Within MACE-MPA-0 (machine-learned potential), trigonal K2PdNiH6 [P-3m1] is found to have an elastic stiffness coefficient c44 of 6.84 GPa and a ν_VRH of 0.304. Within HSE06, orthorhombic In5GaP4Sb2 [Pmm2] ((010) in-plane biaxial strain of +1.6%, no out-of-plane cell relaxation) is found to have a computed band gap of 0.31 eV. Within r2SCAN, monoclinic Pt2Cu3Au3 [P2/m] (53% unlike-species pairs, P2/m ordering) (remark: doubtful: two programs disagree under PBEsol) is found to have an index of refraction at 193 nm of 1.506. Within PBEsol, monoclinic TiTa3C2 [C2/m] is found to have a volume per atom of 13.4 Å^3/atom. tetragonal ordered InAs0.5P0.5 [P4/mmm] (+0.75% shear deformation between [001] and [110]) was studied in BEEF-vdW, where its DOS within ~0.2 eV of EF equals 0.636 states/eV per atom. Within PET-OMat-S (machine-learned potential), tetragonal MgMnSe2 [P-4m2] is found to have a volume per atom of 26.3 Å^3/atom. tetragonal W4SiC [P4/mcc] was studied in PET-MAD-S 1.6 (machine-learned potential), where its volume per atom equals 13.2 Å^3/atom. Within DD-r2SCANH, monoclinic C6H9N3S2 [P21] (biaxial ε∥ = +3%, (001) plane) is found to have a computed band gap of 4.36 eV.